DFT results

rev-vdW-DF2 run on adsorbed SiHI3 on Si-terminated CoSi2(111) finished: I-Si bond length within the adsorbate = 2.46 Å, Si-H bond length within the adsorbate = 1.49 Å